First-principles data

Task: estimate the PBEsol result for the (100) WTa surface (C2/m, monoclinic) (16.0 Å film).
Answer: work function Φ 4.14 eV

Q: What does PBE give for the (10-10) ZrHf2CN2 surface (P-3m1, trigonal) (5.6 Å film)?
A: The work function Φ is 3.83 eV.

Task: estimate the PBEsol result for the (001) Ni3Pd2 surface (Immm, orthorhombic) (6.8 Å film).
Answer: work function Φ 4.52 eV

Task: estimate the r2SCAN+rVV10 result for the (110) tetragonal chromium monoboride surface (4.1 Å film) (remark: doubtful).
Answer: work function Φ 5.10 eV
Measurements on CrB (Cmcm) find a work function of 3.03 eV (298 K).

Q: What does WC give for a (100) surface slab of TiZrSi2 (about 8 Å thick (on the ordered crystal's own axes), with Nb for the outermost Ti)?
A: The work function Φ is 3.92 eV.

Task: estimate the PBE result for the (001) Cu5Au surface (P2/m, monoclinic) (6.4 Å film).
Answer: work function Φ 4.80 eV

Task: estimate the r2SCAN result for the (001) Bi2In2Ni3 surface (C2/m, monoclinic) (10.2 Å film).
Answer: work function Φ 4.27 eV

Q: What does PBE+D3(BJ) give for a two-dimensional structure of 1T-titanium(IV) selenide (3 layers)?
A: The work function Φ is 5.34 eV.

Task: estimate the PBE result for the (100) Sn8AuPd surface (C222, orthorhombic) (6.6 Å film).
Answer: work function Φ 3.92 eV

Task: estimate the PBEsol result for the (010) MoTi surface (Cmmm, orthorhombic) (18.4 Å film).
Answer: work function Φ 4.76 eV

Task: estimate the PBEsol result for the (11-20) ZnSiSb2 surface (R3m, rhombohedral) (6.4 Å film).
Answer: work function Φ 4.81 eV

Q: What does PBEsol give for the (111) alpha-elemental chromium surface (4.9 Å film)?
A: The work function Φ is 4.20 eV.
In experiments on Cr (Im-3m), the work function is 4.5 eV (in vacuum).